| Crystal | Symmetry | Theory | Result |
|---|---|---|---|
| Cs1 Rb1 Sn1 Te3 | P-1, no. 2 | r²SCAN+rVV10 | mean Bader atomic volume of cesium 41.0 Å3; mean Bader atomic volume of rubidium 31.4 Å3; mean Bader atomic volume of tin 26.0 Å3; mean Bader atomic volume of tellurium 56.3 Å3 |
| Nb1 Pd3 | P63/mmc, no. 194 | DFT-r2SCAN | mean Bader atomic volume of niobium 12.8 Å3; mean Bader atomic volume of palladium 16.1 Å3 |